Calculated properties

* low-density amorphous InGaZnO4 (5.24 g/cm³), O atom (bonded to 2 Ga and 1 Zn; 3.16 Å from the defect) at interstitial H (charge -1; as H on metal; nearest metals Zn at 1.7 Å, Zn at 1.8 Å, Zn at 2.9 Å, In at 3.0 Å and Ga at 3.6 Å): r²SCAN (remark: such values missed their lab check; a learned potential made the glass; usually not the lowest form at this charge; includes a lasting rearrangement of the glass) ¹⁷O quadrupolar coupling constant C_Q 5.32 MHz, EFG asymmetry parameter η 0.45